Calculated properties

## In2GaN3 (space group Cmc21), (100) surface, 10.4 Å film
LDA results
remark: doubtful: it includes the strain energy of another functional's geometry
specific surface energy: 1.7 J/m2

## monoclinic InTe (space group C2/m), (010) face, 6.7-Å-thick slab
PBE+D3(BJ) results
remark: doubtful: it includes the strain energy of another functional's geometry
specific surface energy: 0.6 J/m2

## V2CN (space group P4/mmm), (110) surface, 8.3 Å film
r2SCAN results
remark: doubtful: it includes the strain energy of another functional's geometry
specific surface energy: 1.3 J/m2

## rhombohedral Sc2CO (space group R-3m), (10-10) face, 5.6-Å-thick slab
r2SCAN results
specific surface energy: 2.9 J/m2

## WMoN2 (space group Imm2), (100) surface, 5.7 Å film
MACE-MPA-0 (machine-learned potential) results
specific surface energy: 2.0 J/m2

## trigonal BeCdHgSe3 (space group P3m1), (11-20) face, 6.1-Å-thick slab
r2SCAN results
specific surface energy: 0.2 J/m2

## rock-salt PbSe, (001) face, 12.3-Å-thick slab
PBEsol results
specific surface energy: 0.2 J/m2

## tetragonal NaAgCl2 (space group P4/mmm), (110) face, 11.0-Å-thick slab
PET-OMAD-S (machine-learned potential) results
specific surface energy: 0.2 J/m2

## MgAgAs-type ScAuSn, (110) face, 9.1-Å-thick slab
PBEsol results
specific surface energy: 1.5 J/m2

## AuCuSn2 (space group Imm2), (010) surface, 10.5 Å film
PBEsol results
specific surface energy: 1.2 J/m2

## MnP-type RuP, (100) face, 8.2-Å-thick slab
PBEsol results
specific surface energy: 2.5 J/m2

## monoclinic Ni2GeSi (space group P21), (001) face, 4.6-Å-thick slab
LDA results
specific surface energy: 0.9 J/m2